First-principles data

PbSSnTe (No. 12), under uniaxial strain of +1% in the [010] direction
functional: PBE
d_max from Sn to its first coordination shell: 3.226 angstrom
mean transverse strain ε_trans: -0.318 %